First-principles data

1. Al(C2H5)2Cp adsorbed on Al-terminated Al3Ta(110): rev-vdW-DF2 (remark: some starts fell apart, so it may be short-lived) ΔE_ZPE upon adsorption -0.02 eV, Bader net charge Q_ads -0.45 e, work function change upon adsorption at one adsorbate per 1.86 nm² -0.11 eV, highest unscaled harmonic adsorbate frequency ω_max 3124 cm^-1
2. Cl⁺ fragment ion production via e⁻ + TeCl(NH2) → Te(NH2) + Cl⁺ + 2e⁻ in the gas phase: r2SCAN-D4//ωB97X-D3(BJ) (remark: not checked against measurements) minimum energy thermochemically required for the reaction at 0 K 15.81 eV
3. Er-doped, O-deficient tetragonal ZrO2 (P42/nmc) with Er on 6.25% of cation sites and compensating vacancies on 1.56% of O sites, on a (001) polar-phase template at +2% epitaxial strain, in its own energetically favored orientation, one Zr30Er2O63 quasirandom configuration: LDA (remark: not checked against measurements; the tetragonal cell is distorted, and is tetragonal only on average) shortest pseudocubic lattice parameter 5.038 Å, middle pseudocubic lattice parameter 5.131 Å, max(a_pc, b_pc, c_pc) 5.324 Å
4. a-Ga-Zn-O (cation ratio Ga:Zn = 1:2), O atom (bonded to 4 Zn at 1.94 to 2.00 Å) (the higher in coupling of 2 such), undefected host, quenched structure no. 2: HSE06 on r2SCAN geometries (remark: such values missed their lab check; a learned potential made the glass) C_Q(¹⁷O) 1.91 MHz